| formula | space group | system | theory | calculated energy band gap [eV] |
|---|---|---|---|---|
| In2Si2O7 | P21/m | +1.5% uniaxial strain along [100], other dimensions held | HSE06 | 4.08 |
| BiCuO2 | P2_1/m | -1.5% biaxial strain in the (001) plane | LAK | 1.02 |
| VNb2ZrN4 | P2/m | spins alternating (001) planes | HSE06 | 0.00 |
| HfZn2GeO6 | R3 | - | r²SCAN | 3.25 |
| PtNi3Y4 | P4/mmm | on the lattice of Y4Rh3Pt | r²SCAN | 0.00 |
| Au2C2N2TeSe | P3m1 | - | HSE06 | 0.19 |
| Sr2Pt3LiSn4 | P-4m2 | - | PBEsol | 0.00 |
| ScPd6In2 | P-62m | - | HSE06 | 0.00 |